W4Rh (space group I4/mmm) | rev-vdW-DF2 | formation energy per atom: 0.18 eV/atom
NiPbZr₂ (space group P2₁/m) | BLYP (remark: doubtful: it includes the strain energy of another functional's geometry) | formation energy per atom: -0.20 eV/atom
BNiRh₂Y (space group P4/mmm) | RPA@r2SCAN | formation energy per atom: -0.71 eV/atom
Ba2MgCdAu4Zn4 (space group C2/m) | hybrid DFT (HSE06) | formation energy per atom: -0.47 eV/atom
Zr3RhPd2Al3 (space group P-62m) | LAK (remark: doubtful: it includes the strain energy of another functional's geometry) | formation energy per atom: -0.76 eV/atom
Cs₂I₄S (space group I4/mmm) | hybrid DFT (HSE06) | formation energy per atom: -0.95 eV/atom
Al₂Ta (space group Cmcm) | DFT (PBEsol) | formation energy per atom: -0.25 eV/atom
AlInTe₂ (space group Pnma) | DFT (LDA) | formation energy per atom: -0.30 eV/atom
LaO₆Sr₂Ta (space group R3̄) | r2SCAN+rVV10 | formation energy per atom: -3.41 eV/atom
Cu₄GeS₃Se₅SiZn₂ (space group P1) | DFT (PBEsol) | formation energy per atom: -0.43 eV/atom
HfNb₃Sn₂ (space group Amm2) | optB86b-vdW (remark: doubtful: it includes the strain energy of another functional's geometry) | formation energy per atom: -0.21 eV/atom
Al₂SSn (space group I4̄2d) | DFT (LDA) (remark: doubtful: it includes the strain energy of another functional's geometry) | formation energy per atom: -0.34 eV/atom